Al₃NiMg₂ (No. 194) / GGA-PBEsol / calculated density: 3.23 g/cm3 / decomposition energy ΔE_d (compound minus competing phases): 40 meV atom⁻¹ / DOS at E_F: 0.32 per eV per atom
NiMg₃O₄ (No. 166) / r²SCAN+U+rVV10 / calculated density: 4.42 g/cm3 / decomposition energy ΔE_d (compound minus competing phases): 12 meV atom⁻¹
Cu₄Pr₃Ba (No. 166) / r²SCAN+rVV10 / calculated density: 6.18 g/cm3 / decomposition energy ΔE_d (compound minus competing phases): 32 meV atom⁻¹ / DOS at E_F: 0.58 per eV per atom
Ti2Nb7O9 (P4/mmm) / r²SCAN+U / calculated density: 6.71 g/cm3 / decomposition energy ΔE_d (compound minus competing phases): 48 meV atom⁻¹ / DOS at E_F: 0.28 per eV per atom
Li2CaSi4S4 (P-3m1) / r²SCAN+rVV10 / calculated density: 2.19 g/cm3 / decomposition energy ΔE_d (compound minus competing phases): 95 meV atom⁻¹ / cohesion energy: 4.38 eV per atom
TiSiAs (No. 129) / r²SCAN / calculated density: 5.32 g/cm3 / decomposition energy ΔE_d (compound minus competing phases): 50 meV atom⁻¹ / cohesion energy: 4.73 eV per atom / DOS at E_F: 0.35 per eV per atom
PdKCsC₂ (No. 92) / GGA-PBEsol / calculated density: 3.88 g/cm3 / decomposition energy ΔE_d (compound minus competing phases): 118 meV atom⁻¹
MoNO₂F₅ (No. 1) / r²SCAN+rVV10 / calculated density: 3.25 g/cm3 / decomposition energy ΔE_d (compound minus competing phases): 26 meV atom⁻¹ / cohesion energy: 4.29 eV per atom
Al₂MgSiAs₄ (No. 121) / r²SCAN / calculated density: 3.64 g/cm3 / decomposition energy ΔE_d (compound minus competing phases): 8 meV atom⁻¹ / cohesion energy: 3.65 eV per atom
Au₂ZnGeS₄ (No. 81) / r²SCAN / calculated density: 4.72 g/cm3 / decomposition energy ΔE_d (compound minus competing phases): 78 meV atom⁻¹ / cohesion energy: 3.36 eV per atom
Hf3Be3C5 (R3m) / r²SCAN / calculated density: 8.91 g/cm3 / decomposition energy ΔE_d (compound minus competing phases): 349 meV atom⁻¹ / cohesion energy: 6.59 eV per atom / DOS at E_F: 0.26 per eV per atom
CuAl4As3Te2 (I-4m2) / r²SCAN / calculated density: 4.40 g/cm3 / decomposition energy ΔE_d (compound minus competing phases): 14 meV atom⁻¹ / cohesion energy: 3.67 eV per atom
VNbNiO₆ (No. 12) / r²SCAN / calculated density: 5.13 g/cm3 / decomposition energy ΔE_d (compound minus competing phases): 40 meV atom⁻¹ / cohesion energy: 6.01 eV per atom
HgKC₄ (No. 191) / r²SCAN / calculated density: 4.40 g/cm3 / decomposition energy ΔE_d (compound minus competing phases): -4 meV atom⁻¹ / cohesion energy: 5.41 eV per atom / DOS at E_F: 0.24 per eV per atom
full-Heusler Fe2TiGe (Fm-3m) / GGA-PBEsol / calculated density: 8.28 g/cm3 / decomposition energy ΔE_d (compound minus competing phases): -95 meV atom⁻¹
Si₂₆C₂₇P (No. 216) / r²SCAN / calculated density: 3.25 g/cm3 / decomposition energy ΔE_d (compound minus competing phases): 19 meV atom⁻¹ / cohesion energy: 6.39 eV per atom / DOS at E_F: 0.05 per eV per atom
CuLi₂Sb (No. 216) / GGA-PBEsol / calculated density: 5.43 g/cm3 / decomposition energy ΔE_d (compound minus competing phases): 23 meV atom⁻¹
GaNi₁₁Ge₄Si₂O₂₄ (No. 164) / r²SCAN / calculated density: 5.85 g/cm3 / decomposition energy ΔE_d (compound minus competing phases): 62 meV atom⁻¹ / cohesion energy: 5.14 eV per atom / DOS at E_F: 0.21 per eV per atom
HgSbTeO6 (P312) / r²SCAN+rVV10 / calculated density: 7.31 g/cm3 / decomposition energy ΔE_d (compound minus competing phases): 129 meV atom⁻¹ / cohesion energy: 3.62 eV per atom / DOS at E_F: 0.17 per eV per atom
SrC₆F (No. 187) / r²SCAN / calculated density: 3.44 g/cm3 / decomposition energy ΔE_d (compound minus competing phases): 21 meV atom⁻¹ / cohesion energy: 6.85 eV per atom / DOS at E_F: 0.17 per eV per atom
Ca3YO4 (Pm-3m) / r²SCAN / calculated density: 4.15 g/cm3 / decomposition energy ΔE_d (compound minus competing phases): 77 meV atom⁻¹ / cohesion energy: 5.86 eV per atom / DOS at E_F: 0.18 per eV per atom
AlFe₃Te₂ (No. 194) / GGA-PBEsol / calculated density: 6.68 g/cm3 / decomposition energy ΔE_d (compound minus competing phases): 86 meV atom⁻¹ / DOS at E_F: 0.40 per eV per atom
GaCo₄MnVSi (No. 109) / r²SCAN / calculated density: 8.06 g/cm3 / decomposition energy ΔE_d (compound minus competing phases): -6 meV atom⁻¹ / cohesion energy: 4.68 eV per atom / DOS at E_F: 0.27 per eV per atom
MgZnNbO2F3 (Pmn21) / r²SCAN / calculated density: 5.06 g/cm3 / decomposition energy ΔE_d (compound minus competing phases): 68 meV atom⁻¹ / cohesion energy: 5.16 eV per atom